compound	symmetry	case	theory	electronic density of states near the Fermi level (within about 0.2 eV) [states/eV per atom]
AsB$_2$InSb$_2$	P3m1	at 6 GPa	PBEsol	0.141